First-principles data

Q: What does r²SCAN+rVV10 give for layered hexagonal GaN (layers constrained to be planar) co-doped with 8.33% Zn on the cation sublattice and 8.33% O on the anion sublattice (zero pressure, one Ga₄₄Zn₄N₄₄O₄ SQS) (remark: not checked against measurements)?
A: The E − E_wz is 441.3 meV per formula unit.

Task: estimate the HSE06 on r²SCAN+rVV10 geometries result for rock salt GaN with Be on 4.17% of the cation sites and O on 4.17% of the anion sites (stress-free, one quasi-random Ga46Be2N46O2 cell) (remark: the same calculation in r2SCAN+rVV10 missed its lab check).
Answer: E − E_wz 921.2 meV per formula unit

Task: estimate the r²SCAN+rVV10 result for planar-constrained hexagonal h-Al₀.₇₅Sc₀.₂₅N doped with Zr on 12.5% of cation sites and charge-balanced by 4.17% cation vacancies (zero pressure, one Al₂₈Sc₁₂Zr₆N₄₈ SQS) (remark: not checked against measurements).
Answer: E − E_wz 70.0 meV per formula unit

Q: What does GGA-PBEsol give for zincblende Al₀.₆₇Sc₀.₃₃N with 2.08% of the cations replaced by Ti and 2.08% of the anions by C (zero pressure, one Al₃₁Sc₁₆TiCN₄₇ SQS) (remark: not checked against measurements)?
A: The E − E_wz is 103.9 meV per formula unit.

Task: estimate the r²SCAN+rVV10 result for vacancy-compensated Zn-doped zinc-blende Al₀.₇₅Sc₀.₂₅N (12.5% of cation sites substituted, 4.17% of N sites vacant) (zero pressure, one Al₃₀Sc₁₂Zn₆N₄₆ SQS) (remark: not checked against measurements).
Answer: E − E_wz 71.1 meV per formula unit

Q: What does DFT-LDA give for layered hexagonal GaN co-doped with 4.17 cat% Zn and 4.17 cat% Hf, held flat (zero pressure, one Ga₄₄Zn₂Hf₂N₄₈ SQS) (remark: not checked against measurements)?
A: The E − E_wz is 424.5 meV per formula unit.

Task: estimate the r²SCAN+rVV10 result for sphalerite-type Al₀.₇₅Sc₀.₂₅N with La occupying 2.08% of the cation sublattice (zero pressure, one Al₃₅Sc₁₂LaN₄₈ SQS) (remark: not checked against measurements).
Answer: E − E_wz 109.6 meV per formula unit

Q: What does GGA-PBEsol give for planar-constrained hexagonal h-Al₀.₇₅Sc₀.₂₅N doped with Si on 6.25% of cation sites and charge-balanced by 2.08% cation vacancies (zero pressure, one Al₃₂Sc₁₂Si₃N₄₈ SQS) (remark: not checked against measurements)?
A: The E − E_wz is 97.6 meV per formula unit.

Q: What does DFT-LDA give for h-BN-like Ga₀.₇₅Sc₀.₂₅N with 12.5% Lu substitution on the cation sublattice, layers constrained to be planar (zero pressure, one Ga₃₀Sc₁₂Lu₆N₄₈ SQS) (remark: not checked against measurements)?
A: The E − E_wz is 160.9 meV per formula unit.

Q: What does r²SCAN+rVV10 give for layered hexagonal AlN co-doped with 8.33 cat% Mg and 4.17 cat% Ta, held flat (zero pressure, one Al₄₂Mg₄Ta₂N₄₈ SQS) (remark: not checked against measurements)?
A: The E − E_wz is 164.2 meV per formula unit.

Q: What does r²SCAN+rVV10 give for h-BN-like AlN with 50% Sc substitution on the cation sublattice, layers constrained to be planar (zero pressure, one Al₂₄Sc₂₄N₄₈ SQS) (remark: not checked against measurements)?
A: The E − E_wz is 12.8 meV per formula unit.

Task: estimate the DFT-LDA result for rock-salt GaN doped with 33.3 at.% Sc (cation basis) (zero pressure, one Ga₃₂Sc₁₆N₄₈ SQS) (remark: the same calculation in r2SCAN+rVV10 missed its lab check).
Answer: E − E_wz 321.0 meV per formula unit

Q: What does GGA-PBEsol give for h-BN-like Al₀.₇₅Sc₀.₂₅N with 16.7% Gd substitution on the cation sublattice, layers constrained to be planar (zero pressure, one Al₂₈Sc₁₂Gd₈N₄₈ SQS) (remark: not checked against measurements)?
A: The E − E_wz is 102.7 meV per formula unit.

Task: estimate the r²SCAN result for sphalerite-type AlN with Nd occupying 25% of the cation sublattice (zero pressure, one Al₃₆Nd₁₂N₄₈ SQS) (remark: not checked against measurements).
Answer: E − E_wz 103.0 meV per formula unit

Q: What does DFT-LDA give for sphalerite-type Al₀.₇₅Sc₀.₂₅N with B occupying 12.5% of the cation sublattice (zero pressure, one Al₃₀Sc₁₂B₆N₄₈ SQS) (remark: not checked against measurements)?
A: The E − E_wz is 79.3 meV per formula unit.

Task: estimate the HSE06 on r²SCAN+rVV10 geometries result for layered hexagonal GaN co-doped with 12.5 cat% Zn and 12.5 cat% Ti, held flat (zero pressure, one Ga₃₆Zn₆Ti₆N₄₈ SQS) (remark: not checked against measurements).
Answer: E − E_wz 335.7 meV per formula unit